DFT results

## Ga2AlBAs4 in R3m, (11-20) surface, 5.8 Å film
r2SCAN results
γ_surf: 0.6 J/m²